Calculated properties

Ti2ZnSn (space group #139), substitutional Ta on the Ti site, 1-in-18 replacement
functional: PBEsol
energy of substitution: 0.7 eV

Au4In3Sb (space group #139), neutral Au on the Sb site, 32-atom supercell, referenced to the pure elements
functional: HSE06
remark: doubtful: it includes the strain energy of another functional's geometry
formation enthalpy: 0.7 eV

Sr5AgO6 (space group #12), neutral O-site vacancy (site 1 of 2), 36-atom supercell, referenced to the pure elements
functional: GAM
remark: doubtful: it includes the strain energy of another functional's geometry
formation enthalpy: 1.7 eV

anti-Th3P4-type Gd4Sb3, substitutional P on the Sb site, 1-in-12 replacement
functional: HSE06
electronic DOS in a window of about ±0.4 eV centered on the Fermi energy: 0.290 states/eV per atom
spin polarization ratio near the Fermi energy: 57.42 %
M_tot per cell: 124 μ_B
largest single-site spin moment (m_max): 7.484 μ_B

ordered AuIn0.5Al0.5Te2 (space group #121)
functional: HSE06
enthalpy of formation: -0.4 eV/atom

Ba4SiCl4 (space group #12)
functional: HSE06
lattice parameter a: 15.74 Å
lattice constant b: 4.734 Å
unit-cell parameter c: 11.58 Å
ρ_calc: 3.261 g/cm^3
mean nearest-neighbour (NN) spacing: 3.185 Å
interaxial angle β in the conventional cell: 121.9 degrees

Cr3Si-type Mo3Pt, substitutional Ti on the Mo site, 1-in-24 replacement
functional: r2SCAN
lattice parameter a: 4.987 Å
average distance from the dopant site to its 14 nearest neighbors: 2.903 Å
relative change in mean atomic volume: 0.124 %

CeNi2 (space group #227), substitutional Ag on the Ni site, 1-in-16 replacement
functional: HSE06
electronic DOS in a window of about ±0.4 eV centered on the Fermi energy: 0.900 states/eV per atom

Ca3Co4Ga2 (space group #12)
functional: PBEsol
electronic DOS in a window of about ±0.2 eV centered on the Fermi energy: 0.569 states/eV per atom
spin polarization ratio near the Fermi energy: -8.73 %
largest single-site spin moment (m_max): 1.138 μ_B

CaRhNiSi2 (space group #119), (100) surface, film thickness 5.9 Å
functional: r2SCAN
mean nearest-neighbour (NN) spacing: 2.444 Å
vertical distance between the film's topmost and bottommost nuclei: 4.188 Å
minimum nearest-neighbour distance: 2.259 Å

TaGe2 (tantalum digermanide) (space group #153), substitutional W on the Ta site, 1-in-9 replacement
functional: HSE06
energy of substitution: 1.3 eV

TiNbNi2Zn2 (space group #164), (11-20) surface, film thickness 8.5 Å
functional: PBEsol
surface energy γ: 2.4 J m⁻²

Ru2Co2CuAl5 (space group #123)
functional: HISS
remark: doubtful
electronic DOS in a window of about ±0.2 eV centered on the Fermi energy: 0.170 states/eV per atom

ZrAuGa (space group #216), (110) surface, film thickness 17.6 Å
functional: PET-OMat-S (machine-learned potential)
surface energy γ: 1.7 J m⁻²

HgZn2S3 (space group P3m1)
functional: TM
direction-averaged hole mass mh (harmonic mean): 0.327 m_e

ScBi2S4Cl (space group #12), (010) surface, film thickness 3.9 Å
functional: PBEsol
calculated minimum direct band gap: 2.277 eV

MoCr4 (space group #87)
functional: HSE06
calculated band gap: 0.0 eV

VWCr2 (space group #225)
functional: r2SCAN+rVV10
electronic DOS in a window of about ±0.2 eV centered on the Fermi energy: 0.541 states/eV per atom
Fermi-surface average of vF: 5.177 10⁵ m/s

PtSeTe (space group C2/m), Br substituting for Te, 1 in 12
functional: PBEsol
electronic DOS in a window of about ±0.4 eV centered on the Fermi energy: 0.373 states/eV per atom

In3Au4Sb3Bi2 (space group Cm), neutral Sb-on-In antisite (site 1 of 3), 36-atom cell, from the pure elements
functional: TM
remark: doubtful: it includes the strain energy of another functional's geometry
formation enthalpy: 0.6 eV

Hg5ZnSeTe5 (space group #1), substitutional Sb on the Te site (site 4 of 5), 1-in-15 replacement
functional: r2SCAN
calculated energy gap between occupied and unoccupied states: 0.000 eV

Mg2Pt3Si (space group R-3m), Cu substituting for Mg, 1 in 8
functional: v2-sregTM
electronic DOS in a window of about ±0.4 eV centered on the Fermi energy: 0.252 states/eV per atom

InAl2P2As (space group P63mc), (10-10) surface, 6.9 Å film
functional: HSE06
ionization potential: 5.3 eV

Ni3Sn (space group #59), (001) surface, film thickness 9.0 Å
functional: r2SCAN
electronic DOS in a window of about ±0.2 eV centered on the Fermi energy: 0.945 states/eV per atom

In2STe2 (space group #43), neutral Te-site vacancy, 30-atom supercell
functional: DSH
calculated maximum gap around the Fermi energy: 2.079 eV
calculated energy gap between occupied and unoccupied states: 2.079 eV

Mo3Re2S7Te3 (space group #8), two-dimensional crystal, 1-layer
functional: r2SCAN
remark: doubtful
ionization potential: 5.2 eV

Au2Sn (space group #139)
functional: PBEsol
electronic DOS in a window of about ±0.2 eV centered on the Fermi energy: 0.258 states/eV per atom
Fermi-surface average of vF: 11.40 10⁵ m/s

Y2AuCu4Ga3 (space group #115), neutral Cu-site vacancy (site 1 of 3), 30-atom supercell, referenced to the pure elements
functional: PBEsol
formation enthalpy: 0.8 eV

orthorhombic copper germanium selenide
functional: HISS
electronic DOS in a window of about ±0.4 eV centered on the Fermi energy: 0.028 states/eV per atom

Ag4HgGe2S7 (space group #9), substitutional Au on the Ag site (site 2 of 4), 1-in-8 replacement
functional: AM05
remark: doubtful: it includes the strain energy of another functional's geometry
energy of substitution: 0.3 eV

CaAg3Ga3 (space group P21/m), (010) surface, 4.4 Å film
functional: PBEsol
mean nearest-neighbour (NN) spacing: 2.664 Å
vertical distance between the film's topmost and bottommost nuclei: 2.580 Å
minimum nearest-neighbour distance: 2.537 Å

hexagonal YGaO3 (space group #185), substitutional Cu on the Ga site, 1-in-6 replacement
functional: PBEsol
energy of substitution: 4.0 eV